First-principles data

crystal	space group	system	method	remark	result
a-InGaZnO4 cooled at a rate of 270 × 10¹² K/s	-	O atom (bonded to 2 Ga and 1 Zn at 1.89 to 2.02 Å), pristine structure from quench run 8	HSE06 on r²SCAN geometries	such values missed their lab check; a learned potential made the glass	quadrupole coupling C_Q of ¹⁷O 5.09 MHz
a-SiO2 slab with 4.1 surface OH per nm²	-	reaction [C5H15N2Si]* + Ru(tmm)(CO)3 → [C5H15N2Si]Ru(tmm)(CO)2* + CO (Ru(tmm)(CO)3 = tricarbonyl(trimethylenemethane)ruthenium) at a full inhibitor layer of tris(dimethylamino)(methyl)silane (bound by SiMe(NMe2)3 + H* → SiC5H15N2* + C2H7N; 1.4 per nm²), less one molecule per cell,, 1.45 nm² slab cell, gas phase at 10 Pa	transition-state theory on rev-vdW-DF2//r²SCAN+rVV10	not checked against measurements; an unconfirmed saddle; one patch of a glass that a learned potential made; the slab has a lower form; with estimated vibrations	log10 of the net rate per site in s⁻¹, ignoring competing reactions (150 °C) -23.9; log10 of the net rate per site in s⁻¹, ignoring competing reactions (250 °C) -19.6; log10 of the net rate per site in s⁻¹, ignoring competing reactions (350 °C) -16.6
c-Si	-	C_i-F_i complex, ground-state configuration in each charge state	r2SCAN	-	relaxation volume (charge 0) 16.0 Å³; slope of the formation energy with tensile biaxial strain in the (001) plane (charge 0, minimum over orientations) -196 meV/%; slope of the formation energy with tensile biaxial strain in the (001) plane (charge 0, maximum over orientations) 26 meV/%; slope of the formation energy with tensile strain under uniaxial stress along [110] (charge 0, minimum over orientations) -116 meV/%; slope of the formation energy with tensile strain under uniaxial stress along [110] (charge 0, maximum over orientations) 53 meV/%
layer of N,N'-dimethylacetamidinate adsorbed on Ru(10-11)	-	1.59 nm² cell, Me-amd: N,N'-dimethylacetamidinate	RPBE//rev-vdW-DF2	not checked against measurements	mean formation energy per adsorbate (0.6 per nm², against CH4(g), NH3(g) and H2(g)) 4.51 eV; mean formation energy per adsorbate (1.3 per nm², against CH4(g), NH3(g) and H2(g)) 4.67 eV; mean formation energy per adsorbate (1.9 per nm², against CH4(g), NH3(g) and H2(g)) 4.80 eV; mean formation energy per adsorbate (2.5 per nm², against CH4(g), NH3(g) and H2(g)) 4.94 eV; mean formation energy per adsorbate (3.2 per nm², against CH4(g), NH3(g) and H2(g)) 5.14 eV; mean formation energy per adsorbate (3.8 per nm², against CH4(g), NH3(g) and H2(g)) 5.70 eV
threefold-coordinated Si atom bonded to two N and one O, close to the Si2N2O/Si(001) interface	-	3.4 Å into the amorphous Si2N2O from interface 2, total charge 0, reaction: Si-F + H2O → Si-OH + HF	HISS	one path at one site in one model; the end differs between HSE06 and r2SCAN; not checked against measurements	energy of the final state relative to the neutral passivated site alone and H2O in the gas 0.69 eV
an adlayer of atomic F on Al/Ni-terminated NiAl(110)	-	0.94 nm² cell	rev-vdW-DF2	not checked against measurements; the surface itself rearranges; lies above a mixture of thinner and denser layers in rev-vdW-DF2; may be far too high, as forms that rebuild the surface were set aside	mean formation energy per adsorbate (14.9 per nm², against F2(g)) -3.77 eV
pseudomorphic Cu overlayer on Al(110)	-	2 ML thick	r²SCAN+rVV10	two layers have merged into one denser, buckled layer	work function 4.62 eV; shortest distance from the first layer to substrate Al 2.48 Å; Bader charge per atom of the first layer -0.40 e; magnitude of the top layer's Hirshfeld spin moment per atom 0.00 μB; top layer's d-band centre relative to the Fermi level -2.85 eV
hydroxylated rutile SnO2(110) with 4.7 terminal OH and 4.7 bridging OH per nm²	-	reaction O-H* + In(NMe2)3 → O-In(NMe2)2* + HNMe2 (first ligand exchange), 1.29 nm² surface cell	r²SCAN+rVV10	sensitive to the slab's thickness	zero-point correction to the reaction energy (from the separated reactants to the separated products) 0.02 eV
SiH2F2(a) → SiH2F(a) + F(a) on CoSi(100)-Co/Si	-	-	r²SCAN+rVV10//rev-vdW-DF2	the same calculation in rev-vdW-DF2 missed its lab check; it probably has a faster way to split; the slab's lower magnetic state isn't used	activation barrier from the adsorbed reactant 0.44 eV; energy of the transition state relative to the gas-phase reactant -1.01 eV
In-Ga-Zn oxide (amorphous, 2:1:2 metal atomic ratio)	-	Zn atom (bonded to 4 O; 3.75 Å from the defect) at an O vacancy (charge 0; the missing O was bonded to 1 In, 1 Ga and 1 Zn; nearest metals Zn at 1.7 Å, In at 1.8 Å, Ga at 2.4 Å, Zn at 2.9 Å and In at 3.2 Å)	HSE06 on r²SCAN geometries	such values missed their lab check; a learned potential made the glass	quadrupole coupling C_Q of ⁶⁷Zn -18.1 MHz
body-centered cubic Mo	-	In_Mo center	r2SCAN	the same calculation in PBEsol missed its lab check	isotropic principal value of the elastic dipole (positive if it expands the crystal) 6.5 eV
the transition state in the aqueous oxidation of the Si-Si bond of SiH(GeH3)(SiH3)-SiH3 (a cluster model of SiGe) by peracetic acid	-	3 further explicit waters, etchant at 1 mol/L, one-step oxidation; at this point: 2 Si-O bonds form, Si-Si breaks, O-O breaks and 4 H transfers	ωB97M-V/SMD//B3LYP-D4	-	Si-Si Wiberg bond order (bond to the leaving group) 0.75; intrinsic atomic orbital charge on the central Si 0.02 e; intrinsic atomic orbital charge on the leaving Si 0.64 e; Si-O Wiberg bond order (forming bond) 0.14
Ti2N	P42/mnm	C trapped at a vacancy of N, C next to 6 Ti, including the vacancy's formation, C taken from CH4 with release of H2, removed N referred to the pure element	PBEsol on rescaled r²SCAN geometries	not checked against measurements	solution energy (without zero-point energy) 3.48 eV; solution energy (with zero-point energy from r2SCAN) 2.94 eV
ordered Ga0.25Al0.75P	P-43m, No. 215	Bi_P center, ordered alloy, under the most favorable growth conditions for the defect, Δμ_Bi = 0 eV and Δμ_P = -1 eV relative to the elemental phases	r²SCAN with HSE06 band edges	an unsure finite-size correction; not checked against measurements	formation energy with Fermi level at valence band top (charge +3) 1.56 eV
amorphous Si3N4 with 4.3 NH2 and 4.3 NH per nm²	-	reaction [C4H10N]H* + Ru(EtCp)2 → [C4H10N]Ru(EtCp)* + EtCpH (Ru(EtCp)2 = bis(ethylcyclopentadienyl)ruthenium) at a full inhibitor layer of butylamine (bound by BuNH2 → C4H11N*; 1.7 per nm²), 1.16 nm² cell	r²SCAN+rVV10	a spectator ligand has slipped on or left its metal; an unconfirmed saddle; one patch of a glass that a learned potential made; other bonds change too; the slab has a lower form	Bader charge of the reacting N atom at the transition state -1.11 e; Bader charge of the reacting H atom at the transition state 0.00 e; Bader charge of the reacting Ru atom at the transition state 0.88 e; Bader charge of the reacting C atom at the transition state -0.07 e
H2O2 + GeH(OH)2(SiH3) → H2O + Ge(OH)3(SiH3) (in water)	-	1 molar in pure water, molecules treated as undissociated, explicit solvent omitted	ωB97M-V/C-PCM//B3LYP-D4	checked against only a few measurements	Gibbs energy of reaction at 25 °C -377.0 kJ/mol
gas-phase dissociation InH2(NHMe) → InH(NHMe) + H	-	-	B2GP-PLYP-D3(BJ)//ωB97X-D3(BJ)	not checked against measurements	bond dissociation energy at 0 K 2.97 eV
NO adsorbed on Al/Co-terminated CoAl(110)	-	surface cell area 0.91 nm²	optB88-vdW//rev-vdW-DF2	not checked against measurements	mean adsorption energy per adsorbate (negative if bound) (15.4 per nm²) -1.70 eV; mean adsorption energy per adsorbate (negative if bound) (17.6 per nm²) -1.42 eV
Co substituting for Ru at the Σ3 (111)[1-10] symmetric tilt grain boundary in CsCl-type RuAl	-	6.49 solute atoms per nm²	LDA	the functionals differ on the solute's moment	magnetic moment of the Co solute 0.00 μB
unsupported (001) nanosheet comprising 6 cationic layers of orthorhombic Pca21-HfO2	-	polar axis: c, biaxial strain: +1.5%, adsorbates: none, face labels: by as-cut polarization	HSE06 on r²SCAN+rVV10 geometries	not checked against measurements; the film left that phase as it relaxed, and what it became depends on the search; the k-mesh can miss a band edge	ionisation energy (polarization's positive face) 7.99 eV; ionisation energy (polarization's negative face) 7.99 eV; electron affinity (polarization's positive face) 2.73 eV; electron affinity (polarization's negative face) 2.72 eV; calculated band gap (counting any surface states) 5.26 eV
the aqueous oxidation of the Si-Si bond of SiH(SiH3)2-SiH3 (a cluster model of silicon) by H2O2 with F⁻	-	3 further explicit waters, etchant at 1 mol/L, its parts already together, multistep oxidation	PBE0-D3(BJ)/SMD//B3LYP-D4	this method missed its lab check; the change with temperature is unreliable	log10 of the Eyring rate per bond in s⁻¹ (80 °C, 1 mol/L of preassociated etchant) -2.6
In-Ga-Zn oxide (amorphous, 2:1:3 metal atomic ratio)	-	O atom (bonded to 1 In, 1 Ga and 2 Zn at 1.84 to 2.19 Å) (the higher in coupling of 2 such), pristine structure from quench run 2	LAK on r²SCAN geometries	such values missed their lab check; a learned potential made the glass	quadrupole coupling C_Q of ¹⁷O 2.00 MHz
Sn interstitial in a-AlN	-	charge state q = 0, lowest-energy site per supercell, averaged over supercells	PBEsol on r²SCAN geometries	not checked against measurements; a learned potential made the glass; the glass settled further in some cells	solution energy (against bulk Sn) 2.17 eV; solution energy (against a free Sn atom) -1.40 eV
W	Im-3m, No. 229	isolated [110] nanowire with a diameter of 1.28 nm, made, 36 atoms/cell, 300 K, I ∥ wire axis	RPBE on rescaled r²SCAN geometries	not checked against measurements; the k-mesh may miscount a channel	ballistic conductance 8.38 G₀; ballistic conductance per cross-sectional area 0.498 ×10¹⁵ S/m²; ratio to the bulk's ballistic conductance per area 0.608; ratio to the bulk's conductivity (at the same constant relaxation time) 0.139; share of the ballistic conductance in the majority spin channel 48 %
beta-Ga2O3	C2/m, No. 12	V_Ga center, 4-fold O-coordinated Ga site, mean distance 1.84 Å, total magnetic moment 1 μB for q = 0 and 2 μB for q = -1, metastable configuration for q = 0	DD-r²SCAN	one charge is never the lowest (negative U); may be a broken-symmetry spin state; such values missed their lab check	vertical emission energy if radiative (electron capture at charge 0) 2.06 eV; vertical photoionization energy (electron release from charge -1) 4.91 eV
isolated neutral O–P atom pair	-	zero of energy at infinitely separated atoms, lowest electronic state obtained	scalar-relativistic ωB97M-V	not checked against measurements	interaction energy (0.8 Å apart) 67.95 eV; interaction energy (0.9 Å apart) 34.10 eV; interaction energy (1 Å apart) 14.58 eV; interaction energy (1.1 Å apart) 3.667 eV; interaction energy (1.2 Å apart) -2.167 eV; interaction energy (1.3 Å apart) -5.032 eV
amorphous indium gallium oxide with an atomic In:Ga ratio of 1:1	-	H atom (of a hydroxyl; nearest O at 0.999 and 1.64 Å; its O has Ga at 1.88 Å (which has 4 O), Ga at 2.12 Å (5 O), In at 2.39 Å (6 O)) at interstitial H (charge +1; as a hydroxyl; nearest metals Ga at 2.3 Å, Ga at 2.3 Å, Ga at 2.5 Å, Ga at 2.9 Å and In at 3.2 Å)	LAK on r²SCAN geometries	such values missed their lab check, which had only other elements; a learned potential made the glass	quadrupole coupling C_Q of ²H 0.190 MHz; field-gradient asymmetry η 0.05
In3AlAs4	P-43m	Co on Al's site, an ordered alloy	r²SCAN+rVV10	-	unpaired electrons (charge -1) 3; local moment on the Co atom (charge -1, in its PAW sphere) 2.27 μB
self-trapped-hole peroxide center with net charge +2 in amorphous In-Zn mixed oxide ([In]:[Zn] = 1:5)	-	on atoms within a few Å of an O site at the top of the valence band, originally bonded to Zn at 1.88 Å, Zn at 2.01 Å, Zn at 2.06 Å, Zn at 2.09 Å, Fermi level at the conduction band minimum, against the perfect film	DD-PBE0	a learned potential made the glass; not checked against measurements, and a related check on crystals missed; one site in one model	formation energy (charge +2) 2.93 eV
the reaction CHCHO* → HCO* + CH* on Ni(111)	-	-	optB88-vdW//rev-vdW-DF2	not checked against measurements	reaction energy (each species adsorbed separately) 0.11 eV
gas-phase reaction TaF4(OtBu) → TaF4 + OtBu	-	-	r²SCAN-D4//PBE0-D3(BJ)	not checked against measurements	bond dissociation enthalpy at 298 K 444.9 kJ/mol
ordered In0.125Al0.875N	Cm, No. 8	Ru_In center, ordered alloy	DD-RSH-CAM	less sure for a partly filled d or f shell	transition level above valence band (0/-1) 3.58 eV; transition level below conduction band (0/-1) 1.65 eV; transition level above valence band (-1/-2) 4.91 eV; transition level below conduction band (-1/-2) 0.32 eV